First-principles data

## orthorhombic NaCl₃ (sodium chloride) (space group Pnma), holes in the valence band
HSE06 + SOC results
remark: The holes are so heavy that they may hop rather than move in bands, which the calculation assumes
peak thermoelectric power factor per relaxation time at 300 K: 11 ×10¹⁰ W/(m K² s)
peak thermoelectric power factor per relaxation time at 600 K: 16 ×10¹⁰ W/(m K² s)
peak thermoelectric power factor per relaxation time at 900 K: 18 ×10¹⁰ W/(m K² s)

## orthorhombic LiNa₃P₂O₇ (space group C222₁), holes in the valence band
HSE06 + SOC results
remark: The holes are so heavy that they may hop rather than move in bands, which the calculation assumes
peak thermoelectric power factor per relaxation time at 300 K: 6.9 ×10¹⁰ W/(m K² s)

## Cu2HgGeTe2S2 (space group Fmm2), holes
HSE06 + SOC results
peak thermoelectric power factor per relaxation time at 300 K: 15 ×10¹⁰ W/(m K² s)
peak thermoelectric power factor per relaxation time at 600 K: 39 ×10¹⁰ W/(m K² s)
peak thermoelectric power factor per relaxation time at 900 K: 59 ×10¹⁰ W/(m K² s)

## hexagonal MoTe₂ (molybdenum telluride) (space group P6̄m2), electrons in the conduction band
r²SCAN + SOC results
remark: The undoped crystal's own electrons and holes change the coefficient by 10 μV/K or more up to 10¹⁹ per cm³ at 900 K, and the second set's often at heavier doping and lower temperature too. Those values hang on the gap, and on giving electrons and holes the same relaxation time. r2SCAN usually makes a gap too narrow. HSE06 gives these bands a gap of 1.17 eV
peak thermoelectric power factor per relaxation time at 300 K: 22 ×10¹⁰ W/(m K² s)
peak thermoelectric power factor per relaxation time at 600 K: 52 ×10¹⁰ W/(m K² s)

## triclinic Ba₆Nb₂O₁₁ (barium niobium oxide) (space group P1), electrons in the conduction band
HSE06 + SOC results
peak thermoelectric power factor per relaxation time at 300 K: 7.7 ×10¹⁰ W/(m K² s)
peak thermoelectric power factor per relaxation time at 600 K: 11 ×10¹⁰ W/(m K² s)
peak thermoelectric power factor per relaxation time at 900 K: 11 ×10¹⁰ W/(m K² s)

## orthorhombic ScLaO₃, holes in the valence band
HSE06 + SOC results
peak thermoelectric power factor per relaxation time at 600 K: 28 ×10¹⁰ W/(m K² s)
peak thermoelectric power factor per relaxation time at 900 K: 30 ×10¹⁰ W/(m K² s)

## rhombohedral SbAsTeSe₂ (space group R3m), electrons in the conduction band
r²SCAN + SOC results
remark: The undoped crystal's own electrons and holes change the coefficient by 10 μV/K or more up to 10¹⁹ per cm³ at 600 K and up to 10¹⁹ at 900 K, and the second set's often at heavier doping and lower temperature too. Those values hang on the gap, and on giving electrons and holes the same relaxation time. r2SCAN usually makes a gap too narrow. HSE06 gives these bands a gap of 0.32 eV
peak thermoelectric power factor per relaxation time at 300 K: 14 ×10¹⁰ W/(m K² s)
peak thermoelectric power factor per relaxation time at 600 K: 50 ×10¹⁰ W/(m K² s)
peak thermoelectric power factor per relaxation time at 900 K: 94 ×10¹⁰ W/(m K² s)

## tetragonal LaTeCl (space group P4/nmm), holes in the valence band
HSE06 + SOC results
peak thermoelectric power factor per relaxation time at 300 K: 6.5 ×10¹⁰ W/(m K² s)
peak thermoelectric power factor per relaxation time at 600 K: 17 ×10¹⁰ W/(m K² s)
peak thermoelectric power factor per relaxation time at 900 K: 26 ×10¹⁰ W/(m K² s)